When tetragonal ZnPd2Ta (P4/mmm) is calculated with DFT (PBEsol), the theoretical bandgap energy is 0.00 eV.